Computed values

formula & symmetry & functional & remark & ω$_{max}$(Γ) [cm-1] & measured \\
\hline
MoV$_{2}$O$_{8}$ & Cmm2 & PBEsol & without LO-TO splitting & 970 & - \\
Hf$_{2}$La$_{2}$O$_{7}$ & C2/m & r2SCAN & without LO-TO splitting & 811 & Hf2La2O7 (pyrochlore, Fd-3m): highest zone-centre phonon = 755 cm⁻¹ (powder, highest Raman-active mode, F2g, Raman spectroscopy) \\